DFT results

r2SCAN meta-GGA gives BAM (MgAlB14) a vib. free energy (50 K) of 117 meV/atom, a vib. free energy (100 K) of 117 meV/atom, a vib. free energy (200 K) of 114 meV/atom, a vib. free energy (298 K) of 108 meV/atom, a vib. free energy (600 K) of 64 meV/atom and a vib. free energy (1000 K) of -43 meV/atom.

r2SCAN+U gives magnesium titanium oxide (MgTi2O4) (Imma) a vib. free energy (50 K) of 69 meV/atom, a vib. free energy (100 K) of 68 meV/atom, a vib. free energy (200 K) of 62 meV/atom, a vib. free energy (298 K) of 49 meV/atom, a vib. free energy (600 K) of -28 meV/atom and a vib. free energy (1000 K) of -185 meV/atom.

r2SCAN meta-GGA predicts that potassium europium iridium hydride (KEuIrH6) (F-43m) has a vib. free energy (50 K) of 146 meV/atom, a vib. free energy (100 K) of 143 meV/atom, a vib. free energy (200 K) of 134 meV/atom, a vib. free energy (298 K) of 119 meV/atom, a vib. free energy (600 K) of 51 meV/atom and a vib. free energy (1000 K) of -83 meV/atom.

r2SCAN meta-GGA gives thulium copper silicide (TmCuSi) (P63/mmc) a vib. free energy (50 K) of 33 meV/atom, a vib. free energy (100 K) of 28 meV/atom, a vib. free energy (200 K) of 9 meV/atom, a vib. free energy (298 K) of -21 meV/atom, a vib. free energy (600 K) of -155 meV/atom and a vib. free energy (1000 K) of -393 meV/atom.